Compound & Symmetry & System & Functional & Remark & Result & experimental value \\
\hline
NiAs-type CoAs & - & - & r²SCAN & - & formation energy -0.20 eV per atom & CoAs (CoP type, Pnma): formation enthalpy = -13.6 kcal/mol (298 K) \\
monoclinic HfV₃O₈ & Pm, no. 6 & - & GGA-PBEsol & - & cell parameter a 5.855 Å; unit-cell edge length b 3.779 Å; length of lattice vector c 8.878 Å; theoretical density 3.884 g/cm3; avg. NN distance r_NN 1.810 Å; conventional unit cell angle β 91.21 deg & - \\
Li4PbSe2I2 & P4/mmm & +3.6% uniaxial strain along [100] & GGA-PBE & without LO-TO splitting & highest-frequency Γ mode without LO–TO splitting 412 1/cm & - \\
Sb₂Se₂Te & - & sheet, ε_biax = +0.75% in plane & MACE-MPA-0 (machine-learned potential) & - & energy relative to the unstrained structure 0.700 meV atom⁻¹; mean normal membrane stress (tension positive) 0.486 N/m & - \\
GaTe & - & sheet & HSE06@PBE & - & computed bandgap energy 2.01 eV & - \\
tetragonal B₂SbP & P-4m2, no. 115 & - & PET-OMat-S (machine-learned potential) & - & V/N 14.8 Å3/atom & - \\
tetragonal Ca₂TiZrO₆ & P4/mmm, no. 123 & - & GGA-PBEsol & - & m_e* 0.58 mₑ & - \\
1T-SnSe2 & P-3m1 & -2.25% uniaxial strain along [0001] & LDA & - & energy relative to the unstrained structure 1.317 meV atom⁻¹; σ (uniaxial, tension positive) -0.661 GPa & - \\
rhombohedral ordered Ga₀.₅Al₀.₅ & R-3m, no. 166 & - & GGA-PBE & - & V/N 17.6 Å3/atom & - \\
trigonal WReSe₃Te & P3m1, no. 156 & - & LDA+SOC & doubtful: it includes the strain energy of another functional's geometry & formation energy -0.25 eV per atom & - \\
chalcopyrite CdSiAs2 & I-42d & - & GGA-PBE & - & theoretical density 4.863 g/cm3; avg. NN distance r_NN 2.465 Å; cell parameter a 5.978 Å; length of lattice vector c 11.10 Å; average distance from the Cd site to its 4 nearest neighbors 2.675 Å & density = 5.117 g/cm³ (chalcopyrite, X-ray), a = 5.884, c = 10.882 Å (chalcopyrite, 298 K) \\
Ti3Mo3Co7 & R3m & - & MACE-MPA-0 (machine-learned potential) & without LO-TO splitting & highest-frequency Γ mode without LO–TO splitting 291 1/cm & - \\
cubic Au₄NF & P-43m, no. 215 & pressure: 5 GPa & PBE+D3 & - & V/N 18.1 Å3/atom & - \\
orthorhombic ordered Si₀.₅Sn₀.₅ & Imm2, no. 44 & - & GGA-PBE & doubtful & mean density of states in a window of roughly ±0.2 eV centred on E_F 0.065 states/eV per atom & - \\
tetragonal KLaHfO₄ & P4/nmm, no. 129 & - & mBJ & doubtful & directionally averaged hole effective mass (harmonic mean) 7.418 mₑ & - \\
orthorhombic WMn & Cmm2, no. 35 & - & PET-OMat-S (machine-learned potential) & - & V/N 13.9 Å3/atom & - \\
trigonal SnSi₅C₆ & P3m1, no. 156 & - & GW (G0W0 from PBEsol) & - & computed bandgap energy 1.46 eV & - \\
monoclinic PtIr₃GeSi₃ & Pm, no. 6 & - & LDA & doubtful: it includes the strain energy of another functional's geometry & formation energy -0.66 eV per atom & - \\
monoclinic Sb₄P₃I₃ & Pm, no. 6 & pressure: 1 GPa & WC & - & V/N 28.3 Å3/atom & - \\
In2SeS & R3m & - & LDA & - & formation energy -0.56 eV per atom & - \\
monoclinic Ge₄SSeTe₂ & Pm, no. 6 & - & rSCAN & - & m_e* 0.25 mₑ & - \\
W2S3Se & P-6m2 & P-6m2 order with 15% unlike pairs & rev-vdW-DF2 & - & V/N 18.7 Å3/atom & - \\
hexagonal MoSSe & P-6m2, no. 187 & - & PBE+D3(BJ) & - & theoretical density 6.223 g/cm3; avg. NN distance r_NN 2.463 Å; cell parameter a 3.209 Å; length of lattice vector c 12.38 Å; average distance from the Mo site to its 6 nearest neighbors 2.463 Å & - \\
GaSe & - & sheet, +1.5% biaxial strain in its plane & PBEsol+D3 & without LO-TO splitting & highest-frequency Γ mode without LO–TO splitting 313 1/cm & - \\